InRhYb (Pnma)
functional: r2SCAN meta-GGA
g(E_F): 0.96 per eV per atom